Computed values

WC run on monoclinic Li₂TaO₃ [#12], (010)-oriented surface, 4.4-Å-thick slab (remark: doubtful: it includes the strain energy of another functional's geometry) finished: specific surface energy = 2.04 J/m²
DFT-HSE06 run on tetragonal WRu₃ [#139], (100)-oriented surface, 7.6-Å-thick slab (remark: doubtful: it includes the strain energy of another functional's geometry) finished: specific surface energy = 3.38 J/m²
DFT-r2SCAN run on monoclinic Y₃CoTe [#11], (010)-oriented surface, 9.7-Å-thick slab (remark: doubtful: it includes the strain energy of another functional's geometry) finished: specific surface energy = 1.14 J/m²
HISS run on cubic RuSeTe [#198], (001)-oriented surface, 6.2-Å-thick slab (remark: doubtful: it includes the strain energy of another functional's geometry) finished: specific surface energy = 0.99 J/m²
DFT-r2SCAN run on trigonal BaMgBiH [#156], (112̄0)-oriented surface, 4.8-Å-thick slab finished: specific surface energy = 0.62 J/m²
DFT-r2SCAN run on tetragonal IrNiSn₄ [#123], (101)-oriented surface, 3.6-Å-thick slab finished: specific surface energy = 0.81 J/m²
MS0 run on cubic Ta₂VFe [#225], (110)-oriented surface, 10.8-Å-thick slab (remark: doubtful: it includes the strain energy of another functional's geometry) finished: specific surface energy = 2.86 J/m²
optB88-vdW run on Nb2C [P-3m1], (11-20) surface, 4.7 Å film (remark: doubtful: it includes the strain energy of another functional's geometry) finished: specific surface energy = 3.17 J/m²